At the LDA on r²SCAN+rVV10 geometries level, a free-standing (010) film of 6 cation layers cut from polar orthorhombic (Pca21) Hf0.5Zr0.5O2 (polar axis c, Hf and Zr in alternate planes, with 1 HF taken up on each face per 27 Å² cell) (remark: not checked against measurements; the bare film is only metastable) shows a ΔE per adsorbed HF with respect to the clean film (negative when adsorption is favored) of -2.558 eV.
According to LDA on r²SCAN+rVV10 geometries, an isolated slab with 3 metal-atom layers built from bulk ferroelectric Pca21 HfO2 in the (001) orientation (polar axis c, with 1 × (F⁻ added on the positive face and O replaced by F on the negative face) per 26 Å² cell) (remark: not checked against measurements; the bare film is only metastable) has an energy of reaction of HF with the clean slab to give surface charges and H2O, per charge pair (negative if downhill) of -4.313 eV.
At the LDA on r²SCAN+rVV10 geometries level, an isolated slab with 8 metal-atom layers built from bulk ferroelectric Pca21 ZrO2 in the (101) orientation (polar axis c, with 3 H2O taken up on each face and 1 × (H⁺ taken off on the positive face and H⁺ added on the negative face) per 37 Å² cell) (remark: not checked against measurements; the bare film is only metastable) shows a ΔE_ads per cell for H2O on the clean film (negative for exothermic adsorption) of -11.395 eV.